Calculated properties

Calculations on a nanosheet of Sn2SO (+1% in-plane biaxial strain) with RPBE (remark: doubtful) yield a valence band maximum below the vacuum level of 5.03 eV. With DFT (r2SCAN), we obtain for a nanosheet of SnBiSbTe4 (remark: doubtful) a valence band maximum below the vacuum level of 5.17 eV. With DFT-PBE, we obtain for a nanosheet of GeSb2Te4 (remark: doubtful) a valence band maximum below the vacuum level of 4.56 eV. Calculations on a sheet of Sb2Se3 with HSE06@PBE yield a valence band maximum below the vacuum level of 5.78 eV. Calculations on a sheet of MoSeTe (+1% biaxial strain in its plane) with DFT-PBE (remark: doubtful) yield a valence band maximum below the vacuum level of 5.54 eV. With HSE06@PBE, we obtain for a nanosheet of GeSb2S4 (remark: doubtful) a valence band maximum below the vacuum level of 6.07 eV. Calculations on a nanosheet of MnBi2S4 (manganese bismuth sulfide) with DFT-PBEsol yield a valence band maximum below the vacuum level of 5.50 eV. With DFT-PBE, we obtain for a nanosheet of CuBr (copper bromide) (lattice fixed to that of CuI) a valence band maximum below the vacuum level of 5.23 eV. Calculations on a nanosheet of BiSbSe3 (εxx = +2%, other strain components zero, x ∥ shortest lattice vector) with r2SCAN+D3(BJ) (remark: doubtful) yield a valence band maximum below the vacuum level of 5.95 eV. Calculations on a nanosheet of LiBiBr4 (lithium bismuth bromide) with DFT (LDA) yield a valence band maximum below the vacuum level of 7.42 eV. With r2SCAN+SOC, we obtain for a nanosheet of GeSb2Se2Te2 (remark: doubtful) a valence band maximum below the vacuum level of 5.99 eV. With WC, we obtain for a nanosheet of BiSbTe3 a valence band maximum below the vacuum level of 5.17 eV. With DFT-PBE, we obtain for a nanosheet of WMo2Re2S10 (tungsten molybdenum rhenium sulfide) (+3.6% in-plane biaxial strain) a valence band maximum below the vacuum level of 4.99 eV. Calculations on a sheet of Sn2Ge2SSe3 with rev-vdW-DF2 (remark: doubtful) yield a valence band maximum below the vacuum level of 4.27 eV. Calculations on a nanosheet of GaN (gallium nitride) with PBE0@PBE yield a valence band maximum below the vacuum level of 6.59 eV. Calculations on a nanosheet of HfSSe with DFT (LDA) yield a valence band maximum below the vacuum level of 5.89 eV. Calculations on a nanosheet of VReSe2S2 (uniaxial strain of -1% in the sheet plane, transverse to the shortest primitive vector) with DFT-PBEsol (remark: doubtful) yield a valence band maximum below the vacuum level of 5.42 eV. With rSCAN, we obtain for a nanosheet of WS2 (tungsten sulfide) (uniaxial ε = +4.5% along the shortest lattice translation) a valence band maximum below the vacuum level of 5.86 eV. Calculations on a sheet of As2Te3 with WC yield a valence band maximum below the vacuum level of 4.62 eV. With rSCAN, we obtain for a nanosheet of V2MoO8 (vanadium molybdenum oxide) (remark: doubtful) a valence band maximum below the vacuum level of 8.82 eV. With DFT-PBEsol, we obtain for a sheet of WMo2S4TeSe (+3% biaxial strain in its plane) (remark: doubtful) a valence band maximum below the vacuum level of 5.20 eV. Calculations on a nanosheet of Ga2TeSe (uniaxial ε = +1% along the shortest lattice translation) with HSE06@PBE (remark: doubtful) yield a valence band maximum below the vacuum level of 5.96 eV. Calculations on a nanosheet of ZrSe2 (zirconium selenide) with hybrid DFT (HSE06) yield a valence band maximum below the vacuum level of 6.14 eV. With HSE06@PBE, we obtain for a nanosheet of Sb2S3 a valence band maximum below the vacuum level of 6.01 eV.